Calculated properties

subsurface interstitial S under the Si/Ti-terminated TiSi(210) surface, axes b < c < a, 1.0 S atoms/nm², most stable site up to 2.15 Å deep / rev-vdW-DF2 (remark: metastable, as a structure with a displaced host atom lies over 1 eV lower) / S vib. freq. (fixed host, min. of 3 modes): 290 cm^-1 / middle of three vibrational eigenfrequencies with only the S atom free to move: 384 cm^-1 / highest of the three vibrational frequencies of S (host atoms fixed): 439 cm^-1
atomic S on the Si-terminated hexagonal MoSi2(10-11) surface, most favorable site, 1.4 S atoms nm⁻² / rev-vdW-DF2 / S vib. freq. (fixed host, min. of 3 modes): 199 cm^-1 / middle of three vibrational eigenfrequencies with only the S atom free to move: 245 cm^-1 / highest of the three vibrational frequencies of S (host atoms fixed): 311 cm^-1
S adsorbed on Ta(110), most favorable site, 1.6 S atoms nm⁻² / rev-vdW-DF2 / S vib. freq. (fixed host, min. of 3 modes): 101 cm^-1 / middle of three vibrational eigenfrequencies with only the S atom free to move: 266 cm^-1 / highest of the three vibrational frequencies of S (host atoms fixed): 315 cm^-1
S adsorbed on Rh(110), most favorable site, 1.6 S atoms nm⁻² / rev-vdW-DF2 / S vib. freq. (fixed host, min. of 3 modes): 88 cm^-1 / middle of three vibrational eigenfrequencies with only the S atom free to move: 136 cm^-1 / highest of the three vibrational frequencies of S (host atoms fixed): 284 cm^-1